Calculations on a neutral missing Si atom (v(Si)) (site 4 of 4) in Si2CGe (space group Pmc2_1, no. 26) (supercell size: 32 atoms) with GFN1-xTB (tight binding) yield a density of states within about 0.4 eV of the Fermi level of 0.292 states/eV per atom.